formula; symmetry; case; functional; result
ScGaN2; R-3m; -; LDA; calculated band gap 1.33 eV
Pb2MgS2Se; Immm; biaxial ε∥ = -1.2%, (001) plane; PET-MAD-S 1.6 (machine-learned potential); "energy relative to the unstrained cell 2.308 meV/atom; mean in-plane stress, positive in tension -1.266 GPa"